Calculated properties

A neutral vacant titanium site (VTi) (13-fold site) in Ti-Ir-Co compound Ti$_3$IrCo$_2$ (space group P4/mmm) (supercell of 24 atoms) was studied in DFT (r2SCAN), where its density of states N(E) averaged over approximately E$_F$ ± 0.4 eV equals 0.594 states/eV per atom, its spin polarization around the Fermi energy equals 49.22 % and its largest atomic spin magnetic moment equals 1.415 μ_B.
Cu substituting for Ag in Mg2NiAg (space group Fm-3m) (1 in 8) was studied in LDA (VWN), where its density of states N(E) averaged over approximately E$_F$ ± 0.4 eV equals 0.422 states/eV per atom.